{"compound": "CH₃CHC(a) → CH₂CHC(a) + H(a) on Ti₅Si₃(0001)-Si/Ti", "method": "harmonic transition-state theory on rev-vdW-DF2", "remark": "this method missed its lab check on barriers; the program warned about an electronic state; the barrier may be too low, as DFT didn't follow the whole path", "log10 k_fwd (s⁻¹) at 200 °C": 7.5, "log10 k_fwd (s⁻¹) at 300 °C": 8.5, "log10 k_fwd (s⁻¹) at 400 °C": 9.2, "log10 of the reverse rate constant in s⁻¹ at 300 °C, per site at unit coverages": -0.6}
{"compound": "amorphous InGaZnO_x (In/Ga/Zn molar ratio 2/1/2)", "system": "In atom (bonded to 5 O at 2.07 to 2.24 Å), defect-free, quenched sample 6", "method": "LAK on r2SCAN geometries", "remark": "such values missed their lab check, which had only other elements; a learned potential made the glass", "C_Q (e²qQ/h) of ¹¹⁵In [MHz]": 250}
{"compound": "amorphous In-Ga oxide (In:Ga = 1:2)", "system": "O atom (bonded to 1 In and 2 Ga; to 1 In and 3 Ga without the defect; 3.33 Å from the defect) at an O vacancy holding one H (charge +1; as H on metal; the missing O was bonded to 1 In and 2 Ga; nearest metals Ga at 1.8 Å, Ga at 1.9 Å, In at 2.1 Å, Ga at 3.0 Å and Ga at 3.3 Å)", "method": "HSE06 on r2SCAN geometries", "remark": "such values missed their lab check; a learned potential made the glass", "nuclear quadrupole coupling constant C_Q of ¹⁷O [MHz]": 3.18}
{"compound": "aqueous conversion of [Sn(H2PO4)2(H2O)] (trigonal pyramidal, singlet, ligand bound by 2 phosphoryl O, protonated at phosphoryl O ×4) to [Sn(H2PO4)2(H2O)2] (seesaw, singlet, ligand bound by 2 phosphoryl O, protonated at phosphoryl O ×4)", "system": "balanced by liquid water; ligand, in any protonation state: phosphate", "method": "ωB97M-V/SMD//B3LYP-D4 with 12 explicit outer waters and a learned potential's vibrations", "remark": "not checked against measurements; unsure by about 10 kJ/mol", "ΔG⦵ at 25 °C [kJ/mol]": 7.0}
{"compound": "amorphous InGaZnO_x (In/Ga/Zn molar ratio 3/1/1)", "system": "O atom (bonded to 2 In and 2 Zn; 2.36 Å from the defect) at an O vacancy with one H 2.7 Å away (charge -1; as H on metal; the missing O was bonded to 4 In; the metals nearest to the vacant site are In at 1.9 Å, In at 2.3 Å, In at 2.6 Å, In at 2.7 Å and In at 2.8 Å)", "method": "r2SCAN", "remark": "not checked against measurements; a learned potential made the glass; it may ionize in a larger cell; metals trap two of the electrons, and in HSE06 such forms are almost never as stable as charge +1; without the cell's charged background, about 0.2 eV higher per unit of positive charge; with the core hole its sign may differ", "O 1s XPS binding energy shift (initial-state approximation) referenced to the mean of all O sites in the defect-free film [eV]": -0.13, "initial-state O 1s core-level binding energy shift relative to the same atom in the defect-free structure [eV]": -0.16}
{"compound": "single Sr atom on free-standing ML 1T-HfS₂ with a top-bottom S vacancy pair at the shortest possible separation", "system": "where it lands, in a periodic sheet of 46 atoms", "method": "HSE06+rVV10 on r2SCAN+rVV10 geometries", "remark": "the spin state depends on the k-mesh", "HOMO energy relative to the vacuum level on the atom's side [eV]": -3.96, "energy of the lowest unoccupied state referenced to the atom-side vacuum level [eV]": -3.68}
{"compound": "O3≡Si• dangling bond near the SiO₂/Si₀.₇₅Ge₀.₂₅(110) interface, with the Si₀.₇₅Ge₀.₂₅ pseudomorphically strained to Si", "system": "4.3 Å into the amorphous SiO2 from interface 2, total charge 0, reaction: Si-Cl + H2O → Si-OH + HCl", "method": "RPBE", "remark": "one path at one site in one model; an end point may not be fully relaxed; not checked against measurements", "forward activation energy [eV]": 1.21, "reverse activation energy [eV]": 0.46, "E_FS − E_IS [eV]": 0.75}
{"compound": "CH₂CHCH₂* scission to CH₂CHCH* + H* over Ni-terminated δ-phase Ni₂Si (100) (lattice axes b < a < c) carrying 5.7 preadsorbed SiCl per nm²", "system": "1.05 nm² cell", "method": "RPBE//rev-vdW-DF2", "remark": "not checked against measurements; the layer rearranges into a higher form than its reference, and a lower one may exist", "ΔE_rxn (species adsorbed separately) [eV]": 0.63}
{"compound": "amorphous In-Ga oxide (In:Ga = 1:1)", "system": "O atom (bonded to 2 In and 2 Ga; 3.45 Å from the defect) at interstitial H (charge -1; as a hydroxyl; nearest metals In at 2.5 Å, In at 2.5 Å, In at 2.6 Å, In at 2.8 Å and Ga at 3.0 Å)", "method": "r2SCAN", "remark": "such values missed their lab check; a learned potential made the glass; metals trap two of the electrons, and in HSE06 such forms are almost never as stable as charge +1; includes a lasting rearrangement of the glass", "nuclear quadrupole coupling constant C_Q of ¹⁷O [MHz]": 1.63, "electric field gradient asymmetry parameter": 0.59}
{"compound": "Si–N bond cleavage by aqueous HF₂⁻ in the silicon nitride cluster model Si(OH)₃-NHSiH₃", "system": "4 further explicit waters, etchant at 1 mol/L, associative path", "method": "PBE0-D3(BJ)/SMD//B3LYP-D4", "remark": "this method missed its lab check", "relative Gibbs energy of the post-reaction complex (25 °C, separated reactants as zero) [kJ/mol]": -39.5}
{"compound": "amorphous InGaZnO_x (In/Ga/Zn molar ratio 5/1/6)", "system": "O atom (of a hydroxyl; neighbours Zn at 2.07 Å (which has 4 O), In at 2.22 Å (6 O), In at 2.35 Å (6 O); H at 1.016 Å; 1.02 Å from the defect) at interstitial H (charge -1; as a hydroxyl; nearest metals Zn at 2.2 Å, Zn at 2.4 Å, In at 2.5 Å, Zn at 2.7 Å and In at 2.7 Å)", "method": "r2SCAN", "remark": "such values missed their lab check; a learned potential made the glass; it may ionize in a larger cell; metals trap two of the electrons, and in HSE06 such forms are almost never as stable as charge +1", "nuclear quadrupole coupling constant C_Q of ¹⁷O [MHz]": 3.50, "electric field gradient asymmetry parameter": 0.67}
{"compound": "Si–Ge bond cleavage in SiH₂F-GeH₃ (a cluster model of SiGe) by F⁻ in aqueous solution", "system": "3 further explicit waters, etchant at 1 mol/L, associative path", "method": "ωB97M-V/C-PCM//B3LYP-D4", "remark": "this method missed its lab check", "Gibbs energy at 25 °C of the second transition state, where the silicon–germanium bond breaks, referenced to infinitely separated reactants [kJ/mol]": 25.8, "G(INT2) − G(separated reactants) at 25 °C (bond broken, new group on the center) [kJ/mol]": 17.0}
{"compound": "the reaction Ir(EtCp)(cod)(g) + 1/2 CH3OH(g) → Ir(s) + cod(g) + EtCpH(g) + 1/2 HCHO(g)", "system": "EtCpH: 1-ethylcyclopentadiene, cod: 1,5-cyclooctadiene", "method": "rev-vdW-DF2", "remark": "this method missed its lab check, putting depositions too far uphill", "reaction energy (electronic) [eV]": 0.48, "Δ_rG at 200 °C, p_i = 1 bar for every gas [eV]": -0.58, "Δ_rG at 300 °C, p_i = 1 bar for every gas [eV]": -0.79, "Δ_rG at 400 °C, p_i = 1 bar for every gas [eV]": -0.99}
{"compound": "dangling orbital on arsenic back-bonded to two Ga atoms close to where Al₂O₃ meets the As-terminated (001) face of GaAs", "system": "0.7 Å into the GaAs from interface 1, the upper As-terminated (001) face of GaAs against Al2O3, total charge 0, reaction: As-H → bare As + H on a nearby anion", "method": "HSE06 + transition-state theory with a kT/h prefactor", "remark": "one path at one site in one model; the atom ends bonded to another, not bare; not checked against measurements", "log10 of the ZPE-corrected reverse rate constant in s⁻¹ at 125 °C": 10.2, "log10 of the ZPE-corrected reverse rate constant in s⁻¹ at 400 °C": 11.5}
{"compound": "amorphous In-Zn mixed oxide with a molar In-to-Zn ratio of 1:1", "system": "O atom (neighbours In at 2.14 Å (which has 5 O), In at 2.15 Å (4 O), In at 2.16 Å (4 O); 1.53 Å from the defect) at an O vacancy (charge +2; the missing O was bonded to 4 In; nearest metals In at 1.7 Å, In at 2.5 Å, In at 2.7 Å, In at 2.7 Å and Zn at 3.5 Å)", "method": "LAK on r2SCAN geometries", "remark": "such values missed their lab check; a learned potential made the glass; the structure isn't a minimum in HSE06", "nuclear quadrupole coupling constant C_Q of ¹⁷O [MHz]": 4.69, "electric field gradient asymmetry parameter": 0.31}
{"compound": "SiH₂Cl on the Si-precovered (14.5 atoms nm⁻²), Si-terminated tetragonal WSi₂(112) surface", "system": "1.24 nm² cell", "method": "rev-vdW-DF2", "remark": "the surface itself rearranges; the search may have missed a lower arrangement of the layer", "net Bader charge of the adsorbate [e]": -0.02, "ΔWF on adsorption [eV]": 0.29, "top harmonic vibrational frequency of the adsorbed species [cm^-1]": 2162}
{"compound": "ordered In₀.₂₅Al₀.₇₅P", "space_group": "No. 215", "system": "Ti interstitial defect, an ordered alloy", "method": "DD-RSH-CAM", "remark": "a lower state may be missing; this method missed its lab check on levels", "FWHM at 300 K of the luminescence from electron capture by a centre of charge +2 [eV]": 0.24}
{"compound": "NH₃* dissociation into NH₂* and H* on Si-terminated NbSi₂(101̄2) with 5.9 preadsorbed N atoms per nm²", "system": "1.53 nm² cell", "method": "RPBE//rev-vdW-DF2", "remark": "the layer has a lower arrangement that the search missed; the surface itself rearranges; counts from the reactant's rearranged layer; the top may be too high, as its layer is in a higher form than the reactant's", "change in transition-state energy from the clean surface, with both energies relative to the gas [eV]": -0.13}
{"compound": "aluminum nitride", "system": "pair made of Sc replacing Al and an Al vacancy defect, charge -1, spin 1, about Cs symmetry, nucleus: Al with 4 N at 1.87 to 1.90 Å, 1.87 Å from the atom with the most spin, mean of 2 alike", "method": "DD-PBE0 on HSE06 geometries", "remark": "the isotropic part lacks core polarization", "²⁷Al isotropic hyperfine coupling constant [MHz]": -14.1, "²⁷Al dipolar hyperfine coupling b (A_∥ = a_iso + 2b) [MHz]": 0.57}
{"compound": "hafnium silicate", "space_group": "No. 141", "system": "pair made of P replacing Si and Ti replacing Hf, in its lowest form at each charge", "method": "HSE06", "remark": "the supercell may bias an open shell's anisotropy; not checked against measurements", "lowest principal value of the force dipole tensor at defect charge q = 0 (positive when it dilates the crystal) [eV]": -6.9, "intermediate eigenvalue of the elastic dipole tensor in charge state 0 (positive for lattice expansion) [eV]": -4.1, "largest eigenvalue of the defect force-dipole tensor at charge 0 (positive when the defect expands the lattice) [eV]": -4.0}
{"compound": "the gas-phase protolysis SiHI2N(CH3)2 + HI → SiI3N(CH3)2 + H2", "method": "r2SCAN-D4//ωB97X-D3(BJ)", "ΔH of reaction at 298 K [kJ/mol]": -63.1}
{"compound": "Ge (Fd-3m) with Mg on 3.12% of the Ge sites (1.4×10²¹ cm⁻³)", "system": "periodic array of neutral dopants, at the undoped r2SCAN lattice, no spin-orbit coupling, conduction band edge taken at L", "method": "TASK on r2SCAN geometries", "remark": "not checked against measurements", "change in VBM energy due to doping, with the host atom cores as reference [eV]": 0.352, "retained spectral weight at the valence band maximum (VBM) [%]": 83, "proportion of the VBM wavefunction residing on Mg [%]": 1.6, "change in CBM energy due to doping, with the host atom cores as reference [eV]": 0.154, "CBM spectral weight [%]": 82, "Mg character of the CBM [%]": 0.2}
{"compound": "amorphous phase of InGaZnO₄ (3 K/ps quench)", "system": "O atom (neighbours Ga at 1.85 Å (which has 4 O), Ga at 1.90 Å (3 O), In at 2.16 Å (5 O); 2.93 Å from the defect) at an O vacancy (charge 0; the missing O was bonded to 1 In, 1 Ga and 1 Zn; nearest metals Ga at 1.6 Å, Zn at 1.6 Å, In at 1.9 Å, Ga at 3.5 Å and Ga at 3.6 Å), 1 eV broadening, energy scale calibrated to ZnO's measured peak", "method": "r2SCAN with a full core hole", "remark": "such values missed their lab check; a learned potential made the glass", "O K-edge absorption threshold (taken at a cross-section of 0.25 Mb) [eV]": 532.06, "O K-edge absorption centroid position in the 528–548 eV window [eV]": 538.91, "position of the 1st of 3 absorption peaks at the O K edge [eV]": 533.6, "photon energy of O K-edge absorption peak 2 of 3 [eV]": 538.9, "E_peak (O K-edge absorption, peak 3 of 3) [eV]": 543.0}
{"compound": "monoclinic ZrO2", "space_group": "P21/c", "system": "Si on Zr's site next to a vacancy of O, charge -1, spin 1/2, on the O site with 3 Zr at a mean 2.09 Å, about C1 symmetry, nucleus: Si with 2 O at 1.69 to 1.72 Å and 1 Zr at 2.77 Å, part of the defect and with the most spin", "method": "r2SCAN on HSE06 geometries", "site spin magnetisation (Voronoi-cell integration) [electrons]": 0.480}
{"compound": "aqueous Si–N bond cleavage in Si(NH₂)₃-NH₂ (Si3N4 cluster model) by H2O with the assistance of H₃PO₄", "system": "3 further explicit waters, etchant at 1 mol/L, associative path", "method": "ωB97M-V/C-PCM//B3LYP-D4", "remark": "this method missed its lab check; in ωB97M-V/SMD it lies below a neighboring minimum, so is no barrier from that side", "ΔG(separated reactants → TS2) at 25 °C with 2 H transfers in TS2 [kJ/mol]": -2.6}
{"compound": "amorphous Ga-Zn mixed oxide with a molar Ga-to-Zn ratio of 1:1", "system": "O atom (bonded to 1 Ga and 2 Zn; 2.34 Å from the defect) at interstitial H (charge -1; as a hydroxyl; nearest metals Zn at 2.4 Å, Ga at 2.4 Å, Zn at 2.4 Å, Zn at 2.6 Å and Ga at 3.2 Å)", "method": "LAK on r2SCAN geometries", "remark": "such values missed their lab check; a learned potential made the glass; metals trap two of the electrons; includes a lasting rearrangement of the glass; the sign means little, as η is near 1", "nuclear quadrupole coupling constant C_Q of ¹⁷O [MHz]": -3.46}
{"compound": "gaseous C7H16BN (SMILES [BH3-][N+]12CCC(CC1)CC2)", "system": "from the crystal with space group P213, 4 formula units per primitive cell", "method": "rev-vdW-DF2", "magnitude of the molecular dipole [D]": 5.80, "minimum harmonic wave number [cm^-1]": 107, "mean B-N bond length [angstrom]": 1.625}
{"compound": "the reaction HCOOH* → HCOO* + H* on Ru(0001) precovered with 1.9 (Cp) per nm²", "system": "1.59 nm² cell", "method": "harmonic transition-state theory on RPBE//rev-vdW-DF2", "log10 k_fwd (s⁻¹) at 200 °C": 12.7, "log10 k_fwd (s⁻¹) at 300 °C": 12.8, "log10 k_fwd (s⁻¹) at 400 °C": 12.9, "log10 of the reverse rate constant in s⁻¹ at 300 °C, per site at unit coverages": 3.0}
{"compound": "α-cristobalite SiO₂(101) with 4.9 NH₂ per nm²", "system": "etch step (*O)SiF3 + H2O(g) → *OH + SiF3(OH)(g) (H2O breaking the last Si-O back bond; once the site has reacted with 2 HF), 1.63 nm² cell", "method": "HSE06-D3(BJ)//r2SCAN+rVV10 with a CCSD(T) cluster correction", "remark": "r2SCAN+rVV10 missed its lab check on barriers; the surface is metastable, as it has a lower form", "E_a (from the adsorbed state) [eV]": 1.41, "ΔE_TS vs. isolated reactants [eV]": 0.95, "reverse barrier height measured from the adsorbed product state [eV]": 1.18, "overall energy barrier (largest increase from any state to a subsequent one, including desorption) [eV]": 1.41}
{"compound": "gas-phase dissociative electron attachment e⁻ + VHEt3 → VEt3⁻ (rearranged) + H", "method": "ωB97M-V//ωB97X-D3(BJ)", "remark": "not checked against measurements", "0 K thermochemical threshold energy [eV]": 1.25}
{"compound": "β-Si₃N₄(0001) with surface group densities of 6.0 nm⁻² for NH₂ and 6.0 nm⁻² for NH", "system": "etch step (*N)2(*NH)Si(CH3) + HCl(g) → (*N)2(*NH)SiCl + CH4(g) (HCl replacing CH3), 1.50 nm² cell", "method": "r2SCAN+rVV10", "length of the newly formed Si–Cl bond in the product [angstrom]": 2.10}
{"compound": "aqueous cleavage of the Si-H bond of Si(OSiH3)(SiH3)2-H (a cluster model of silicon's native oxide) by HF with H3O⁺", "system": "3 further explicit waters, etchant at 1 mol/L, its parts already together, associative path", "method": "LC-ωPBE-D3(BJ)/SMD//B3LYP-D4", "remark": "this method missed its lab check; the change with temperature is unreliable", "base-10 logarithm of the per-bond Eyring rate in s⁻¹ at 80 °C and a pre-associated etchant concentration of 1 mol L⁻¹": -2.0}